Calculated properties

* MgCd<sub>3</sub>S<sub>3</sub>Se (No. 160): PBEsol volume 25.0 Å^3/atom
* Hf2AuNi (Amm2): SevenNet-0 (machine-learned potential) volume 18.2 Å^3/atom
* Sn<sub>3</sub>Te<sub>4</sub> (No. 166): HSE03 calculated E<sub>g</sub> 0.00 eV
* AlPdIrZr (No. 216): r2SCAN+D3(BJ)-ATM density of electronic states g(E) within roughly 0.2 eV on either side of the Fermi level 0.523 states/eV per atom, average Fermi velocity 4.842 10⁵ m/s, intraband plasma frequency ω<sub>p</sub> (isotropic average) 4.691 eV, ⟨ρλ⟩ (orientational average) 12.01 10⁻¹⁶ Ω m²